{"formula": "SrCa4Zn5", "sg": "P4/mmm, No. 123", "xc": "r2SCAN", "mean Bader basin volume V_Bader of Sr [Å^3]": 21.4, "mean Bader basin volume V_Bader of Ca [Å^3]": 15.6, "mean Bader basin volume V_Bader of Zn [Å^3]": 33.9}
{"formula": "Gd2Cu(SO4)2(TeO3)2", "sg": "P-1, No. 2", "xc": "r2SCAN+U", "mean Bader basin volume V_Bader of Gd [Å^3]": 14.3, "mean Bader basin volume V_Bader of Cu [Å^3]": 8.9, "mean Bader basin volume V_Bader of Te [Å^3]": 18.1, "mean Bader basin volume V_Bader of S [Å^3]": 3.5, "mean Bader basin volume V_Bader of O [Å^3]": 14.7}
{"formula": "Ti4SnPN2", "sg": "P-6m2, No. 187", "xc": "r2SCAN", "mean Bader basin volume V_Bader of Ti [Å^3]": 9.3, "mean Bader basin volume V_Bader of Sn [Å^3]": 25.5, "mean Bader basin volume V_Bader of P [Å^3]": 19.0, "mean Bader basin volume V_Bader of N [Å^3]": 12.1}
{"formula": "Sc4PdSnO", "sg": "Cmcm, No. 63", "xc": "r2SCAN", "mean Bader basin volume V_Bader of Sc [Å^3]": 12.1, "mean Bader basin volume V_Bader of Pd [Å^3]": 35.0, "mean Bader basin volume V_Bader of Sn [Å^3]": 38.3, "mean Bader basin volume V_Bader of O [Å^3]": 12.2}
{"formula": "KH7C3O3", "sg": "C2/m, No. 12", "xc": "r2SCAN+rVV10", "mean Bader basin volume V_Bader of K [Å^3]": 18.3, "mean Bader basin volume V_Bader of H [Å^3]": 5.5, "mean Bader basin volume V_Bader of C [Å^3]": 6.6, "mean Bader basin volume V_Bader of O [Å^3]": 14.4}
{"formula": "NiMnVS4", "sg": "Imma, No. 74", "xc": "r2SCAN", "mean Bader basin volume V_Bader of Ni [Å^3]": 12.6, "mean Bader basin volume V_Bader of Mn [Å^3]": 9.7, "mean Bader basin volume V_Bader of V [Å^3]": 9.3, "mean Bader basin volume V_Bader of S [Å^3]": 21.5}
{"formula": "Y2NbRu5B2", "sg": "P4/mbm", "xc": "r2SCAN", "mean Bader basin volume V_Bader of Y [Å^3]": 12.9, "mean Bader basin volume V_Bader of Nb [Å^3]": 13.7, "mean Bader basin volume V_Bader of Ru [Å^3]": 17.6, "mean Bader basin volume V_Bader of B [Å^3]": 8.4}
{"formula": "C16H18BrNO2", "sg": "P2_1, No. 4", "xc": "r2SCAN+rVV10", "mean Bader basin volume V_Bader of C [Å^3]": 10.2, "mean Bader basin volume V_Bader of H [Å^3]": 5.8, "mean Bader basin volume V_Bader of O [Å^3]": 17.4, "mean Bader basin volume V_Bader of N [Å^3]": 13.0, "mean Bader basin volume V_Bader of Br [Å^3]": 35.1}
{"formula": "USeI", "sg": "Pmmn, No. 59", "xc": "r2SCAN+rVV10", "mean Bader basin volume V_Bader of U [Å^3]": 23.5, "mean Bader basin volume V_Bader of Se [Å^3]": 37.4, "mean Bader basin volume V_Bader of I [Å^3]": 51.7}
{"formula": "HfTiNi", "sg": "Cmcm", "xc": "r2SCAN", "mean Bader basin volume V_Bader of Hf [Å^3]": 16.9, "mean Bader basin volume V_Bader of Ti [Å^3]": 12.8, "mean Bader basin volume V_Bader of Ni [Å^3]": 18.0}
{"formula": "RuPdAl2", "sg": "P4/mmm, No. 123", "xc": "r2SCAN", "mean Bader basin volume V_Bader of Ru [Å^3]": 22.8, "mean Bader basin volume V_Bader of Pd [Å^3]": 20.8, "mean Bader basin volume V_Bader of Al [Å^3]": 5.5}
{"formula": "FeAuZn", "sg": "P4/nmm, No. 129", "xc": "r2SCAN", "mean Bader basin volume V_Bader of Fe [Å^3]": 12.3, "mean Bader basin volume V_Bader of Au [Å^3]": 19.1, "mean Bader basin volume V_Bader of Zn [Å^3]": 11.9}